Computed values

| formula | space group | method | remark | highest zone-center phonon [cm⁻¹] |
|---|---|---|---|---|
| Ca2 Co1 N1 Pt1 | P4/mmm | PET-OMat-S (machine-learned potential) | without LO-TO splitting | 885 |